Simulation summary

Task: estimate the PBEsol result for IrRh8 (I4/mmm, no. 139).
Answer: electronic density of states near the Fermi level (within about 0.4 eV) 1.278 states/eV per atom

Task: estimate the HSE12 result for Be2Nb3 (P4/mbm, no. 127).
Answer: electronic density of states near the Fermi level (within about 0.4 eV) 0.691 states/eV per atom

Task: estimate the PBEsol result for ZrCuGa (Pnma, no. 62).
Answer: electronic density of states near the Fermi level (within about 0.4 eV) 0.695 states/eV per atom

Task: estimate the N12 result for a Pb-for-As substitution in La4SnAsS2 (P2/m, no. 10) (1 in 4).
Answer: electronic density of states near the Fermi level (within about 0.4 eV) 0.543 states/eV per atom